DFT results

H-terminated Si(001)-(2×1), reaction SiH3(g) + H* → SiH4(g) (abstraction by a radical) at a surface Ge atom next to Ge, A = 2.36 nm² per surface cell; RPBE//r2SCAN+rVV10 (remark: not checked against measurements); adsorption energy before reaction (negative if bound) 0.18 eV; reaction energy (from the separated reactants to the separated products) -0.86 eV; reaction energy (from the separated reactants to the adsorbed products, before desorption) -0.68 eV; desorption energy of the gaseous product -0.18 eV
α-quartz SiO2, As–vacancy defect pair (As_Si–V_Si), charge 0, spin 1/2, about C1 symmetry, nucleus: O with 1 O at 1.33 Å and 1 Si at 1.69 Å, part of the defect, 1.33 Å from the atom with the most spin; HSE06 hybrid DFT; principal ¹⁷O hyperfine value (smallest in size) 21.8 MHz; principal ¹⁷O hyperfine value (middle in size) 25.9 MHz; principal ¹⁷O hyperfine value (largest in size) -124 MHz; core-polarization part of the isotropic ¹⁷O hyperfine coupling 38.0 MHz